First-principles data

Q: What does RPBE//r²SCAN+rVV10 give for the reaction CH3* + H* → CH4(g) (recombinative desorption) at two neighbouring rebonded atoms at a step's foot (Si-CH3 and Si-H) on otherwise clean Si(001)-2×1 with rebonded SB steps (4.73 nm² cell) (remark: r2SCAN+rVV10 missed its lab check on barriers; its electronic state is in doubt; other bonds change too; the steps were kept buckled, though a level form with spins is lower in some methods)?
A: The activation energy of the reverse reaction starting from the adsorbed products is 1.37 eV.

Task: estimate the HSE06-D3(BJ)//r²SCAN+rVV10 result for the ligand transfer O* + SF4 → O-SF3* + F*, which hands F to a top Si atom (originally bonded to 4 O) on a-SiO₂ carrying 1.4 free OH nm⁻² (1.45 nm² cell) (remark: not checked against measurements; one patch of a glass that a learned potential made; other bonds change too; the site is in a strained three-membered ring; the surface is metastable, as it has a lower form).
Answer: reverse activation energy 1.99 eV

Task: estimate the HSE06-D3(BJ)//r²SCAN+rVV10 result for the reaction CH3* + H* → CH4(g) (recombinative desorption) at two neighbouring atoms of a step's edge (Ge-CH3 and Ge-H) on otherwise hydrogen-covered silicon (001)-(2×1) surface with SB steps in the nonrebonded configuration (4.73 nm² cell) (remark: r2SCAN+rVV10 missed its lab check on barriers; a spin crossing wasn't calculated; a state with two lone dangling bonds may have a lower, spin-polarized form; its electronic state is in doubt).
Answer: activation energy of the reverse reaction starting from the adsorbed products 1.41 eV

Q: What does r²SCAN+rVV10 give for the etch step (*N)SiF3 + NH3(g) → *NH + SiF3(NH2)(g) (NH3 breaking the last Si-N back bond; once the site has reacted with 2 HF) on β-Si₃N₄(0001) with 6.0 × 10^14 cm⁻² NH₂ and 6.0 × 10^14 cm⁻² NH (1.50 nm² cell) (remark: this method missed its lab check on barriers; a higher saddle may lie on the way; the by-product is still bonded; the saddle covers only a later part of the step; the saddle covers only part of the step)?
A: The E_a,rev (from the adsorbed products) is 0.65 eV.

Task: estimate the ωB97M-V//r²SCAN+rVV10 result for the reaction SnH4(g) + H* → SnH3* + H2(g) (exchange with a surface group; the two bonds swap partners) at a surface Ge atom on Ge(110):H (1.36 nm² cell) (remark: not checked against measurements; other bonds change too; the product isn't quite the equation's).
Answer: activation energy of the reverse reaction starting from the adsorbed products 1.79 eV

Task: estimate the rev-vdW-DF2//r²SCAN+rVV10 result for the etch step *Sr + *OH + HCl(g) → *Sr-Cl + H2O(g) (HCl turning OH into H2O, with its Cl going to Sr; once the site has reacted with 1 HCl) on bare tetragonal SrTiO3(001), SrO-ended (1.21 nm² cell) (remark: not checked against measurements; a barrierless path may exist; a higher saddle may lie on the way; the saddle covers only a later part of the step; the saddle covers only part of the step).
Answer: E_a,rev (from the adsorbed products) 1.48 eV

Task: estimate the HSE result for a regular In-O bond near the interface of amorphous SiO2 on amorphous InGaZnO4 (model 2) (0.4 Å into the amorphous SiO2 from interface 1, total charge 0, reaction: among the atoms of In-O + HCl, a step that breaks In-O, In-O and In-O and forms In-O, In-O, In-Cl and Zn-O) (remark: one path at one site in one model; a more direct path may be much lower; an end point may not be fully relaxed; may include a change elsewhere in the stack; more than one step, with one saddle converged; the path dips below its end; not checked against measurements).
Answer: reverse activation energy 0.57 eV

Task: estimate the RPBE//r²SCAN+rVV10 result for the etch step *Hf + *OH + HCl(g) + H2O(g) → *Hf-Cl + H2O(g) + H2O(g) (HCl turning OH into H2O, with H2O as the proton's relay) on aminated m-HfO₂(001) with 3.8 bridging NH₂ and 3.8 bridging OH per nm² (1.06 nm² cell) (remark: not checked against measurements; a barrierless path may exist; other bonds change too; the surface is metastable, as it has a lower form).
Answer: E_a,rev (from the adsorbed products) 0.96 eV and maximum energy climb along the path through desorption, from any state to a later one 1.18 eV

Task: estimate the r²SCAN result for an O vacancy near the interface of HfO2/SiO2 on Si0.75Ge0.25(001) strained to Si (1.2 Å into the amorphous SiO2 from interface 1, the upper (001) face of Si0.75Ge0.25 against SiO2, total charge +1, reaction: among the atoms of Si-H-Si, a step that breaks Si-H and forms O-H) (remark: one path at one site in one model; a more direct path may be much lower; the products have a lower arrangement; not checked against measurements).
Answer: reverse activation energy 1.08 eV

Task: estimate the r²SCAN result for host-network oxygen near the interface of a-InGa₃Zn₂O₈ covered by a-Al₂O₃ (0.4 Å into the amorphous Al2O3 from interface 2, total charge +1, reaction: O-H → H on another O, sought towards the channel's middle) (remark: one path at one site in one model; not checked against measurements).
Answer: reverse activation energy 0.90 eV

Q: What does RPBE//r²SCAN+rVV10 give for the etch step *AlCl + HCl(g) → *AlCl-Cl + H (on 1 N) (HCl splitting its H-Cl bond; once the site has reacted with 1 HCl) on bare AlN(101̄0) slab (0.93 nm² cell) (remark: not checked against measurements; a barrierless path may exist; a higher saddle may lie on the way; other bonds change too; the product isn't quite the equation's; the saddle covers only a later part of the step; the saddle covers only part of the step)?
A: The reverse activation energy is 0.06 eV.

Q: What does HISS give for a dangling bond of N3≡Ga• type near the SiO₂ interface with both polar faces of GaN (0.7 Å into the GaN from interface 1, the Ga face, (0001), of GaN against SiO2, total charge 0, reaction: Ga• + H2 → Ga-H + H) (remark: one path at one site in one model; the released atom ends up bonded, not free; more than one step, with one saddle converged; not checked against measurements)?
A: The reverse activation energy is 0.75 eV.